First-principles data

At the SOGGA level, GaCu2AuSc4 (space group R-3m) shows a volume per atom of 17.5 Å3/atom.
At the r2SCAN+rVV10 level, Zn2HgTe3 (space group P1) shows a volume per atom of 27.2 Å3/atom.